Simulation summary

According to DFT-r2SCAN, AlTi3N4 (space group Pm-3m) has an E_form of -1.70 eV atom⁻¹.